Simulation summary

compound	system	theory	remark	shortest F-Ir distance from the solute [Å]	shortest F-O distance from the solute [Å]	Q$_{Bader}$(F solute) [e]	fluorine solute atomic volume from Voronoi analysis [Å³]
F at the Ir(111)/α-quartz SiO$_2$(0001) coincidence interface with O-terminated SiO$_2$	most stable solute position, Γ = 1/0.83 atoms/nm², 13:4 interface supercell, twisted by 13.9°, SiO$_2$ lattice strained -0.4% and -0.4%	r2SCAN	an idealized interface, with no sites tried inside the SiO2; the partner has distorted; a lower, rearranged form isn't counted	1.92	2.49	-0.60	14.4